With Eliashberg theory (on r2SCAN's linear response, with PBEsol's spin-orbit correction), we obtain for B1 tantalum(IV) carbide an intrinsic coherence length ξ0 (r²SCAN, SOC-corrected where applicable) of 54 nm, a λ × mean-squared phonon energy from r2SCAN (SOC correction included, if any) of 1249 meV² and an Allen–Dynes logarithmic average frequency of 19.5 meV. With Eliashberg theory (on r2SCAN's linear response, with PBEsol's spin-orbit correction), we obtain for kotulskite (palladium monotelluride) (space group P63/mmc) an intrinsic coherence length ξ0 (r²SCAN, SOC-corrected where applicable) of 102 nm, a λ × mean-squared phonon energy from r2SCAN (SOC correction included, if any) of 96 meV² and an α²F-weighted log-average phonon energy from r2SCAN, including any correction for SOC of 9.3 meV. With Eliashberg theory (on r2SCAN's linear response, with PBEsol's spin-orbit correction), we obtain for tetragonal SnInTe2 (space group P4/mmm) (spin-orbit: if heavy) an intrinsic coherence length ξ0 (r²SCAN, SOC-corrected where applicable) of 105 nm, a spread of the SC gap Δ(k) over the FS (r2SCAN, incl. any SOC correction) of 39 % and a λ × mean-squared phonon energy from r2SCAN (SOC correction included, if any) of 69 meV². With Eliashberg theory (on r2SCAN's linear response, with PBEsol's spin-orbit correction), we obtain for TaMoNiBe3 (space group R3m) (spin-orbit: if heavy) an intrinsic coherence length ξ0 (r²SCAN, SOC-corrected where applicable) of 2375 nm and a λ × mean-squared phonon energy from r2SCAN (SOC correction included, if any) of 365 meV². Calculations on orthorhombic Pd3Te2 (space group Cmcm) with Eliashberg theory (on r2SCAN's linear response, with PBEsol's spin-orbit correction) yield an intrinsic coherence length ξ0 (r²SCAN, SOC-corrected where applicable) of 130 nm, a λ × mean-squared phonon energy from r2SCAN (SOC correction included, if any) of 82 meV² and an Allen–Dynes logarithmic average frequency of 8.7 meV. With Eliashberg theory (on r2SCAN's linear response, with PBEsol's spin-orbit correction), we obtain for cubic TcMoW2 (space group Fm-3m) (spin-orbit: if heavy) an intrinsic coherence length ξ0 (r²SCAN, SOC-corrected where applicable) of 48 nm, a spread of the SC gap Δ(k) over the FS (r2SCAN, incl. any SOC correction) of 45 % and a λ × mean-squared phonon energy from r2SCAN (SOC correction included, if any) of 322 meV². Calculations on TiTe3 (space group P21/m) (spin-orbit: if heavy) with Eliashberg theory (on r2SCAN's linear response, with PBEsol's spin-orbit correction) yield an intrinsic coherence length ξ0 (r²SCAN, SOC-corrected where applicable) of 263 nm and a λ × mean-squared phonon energy from r2SCAN (SOC correction included, if any) of 114 meV². Calculations on hexagonal ReNbSi (space group P-62m) (spin-orbit: if heavy) with Eliashberg theory (on r2SCAN's linear response, with PBEsol's spin-orbit correction) yield an intrinsic coherence length ξ0 (r²SCAN, SOC-corrected where applicable) of 20 nm, a spread of the SC gap Δ(k) over the FS (r2SCAN, incl. any SOC correction) of 38 % and a λ × mean-squared phonon energy from r2SCAN (SOC correction included, if any) of 363 meV². Calculations on tetragonal BiNb9 (space group P4/mmm) (spin-orbit: if heavy) with Eliashberg theory (on r2SCAN's linear response, with PBEsol's spin-orbit correction) yield an intrinsic coherence length ξ0 (r²SCAN, SOC-corrected where applicable) of 32 nm, a spread of the SC gap Δ(k) over the FS (r2SCAN, incl. any SOC correction) of 39 % and a λ × mean-squared phonon energy from r2SCAN (SOC correction included, if any) of 270 meV². With Eliashberg theory (on r2SCAN's linear response, with PBEsol's spin-orbit correction), we obtain for cubic BiSn3Nb12 (space group Fm-3) (spin-orbit: if heavy) an intrinsic coherence length ξ0 (r²SCAN, SOC-corrected where applicable) of 3 nm, a spread of the SC gap Δ(k) over the FS (r2SCAN, incl. any SOC correction) of 21 % and a λ × mean-squared phonon energy from r2SCAN (SOC correction included, if any) of 509 meV². Calculations on rhombohedral Li4C4Bi (space group R-3m) (spin-orbit: if heavy) with Eliashberg theory (on r2SCAN's linear response, with PBEsol's spin-orbit correction) yield an intrinsic coherence length ξ0 (r²SCAN, SOC-corrected where applicable) of 762 nm and a λ × mean-squared phonon energy from r2SCAN (SOC correction included, if any) of 5246 meV². With Eliashberg theory (on r2SCAN's linear response, with PBEsol's spin-orbit correction), we obtain for Heusler SnPd2Sc (space group Fm-3m) (spin-orbit: if heavy) an intrinsic coherence length ξ0 (r²SCAN, SOC-corrected where applicable) of 149 nm, a spread of the SC gap Δ(k) over the FS (r2SCAN, incl. any SOC correction) of 75 % and a λ × mean-squared phonon energy from r2SCAN (SOC correction included, if any) of 73 meV².